Simulation summary

According to MACE-MPA-0 (machine-learned potential), cubic rhodium iron cobalt silicide (RhFeCoSi) (space group No. 216) has a speed of sound (longitudinal, polycrystalline) of 6.133 km s⁻¹, a transverse acoustic velocity vT in polycrystalline form of 2.742 km s⁻¹ and a Debye characteristic temperature from elastic data of 399.6 K.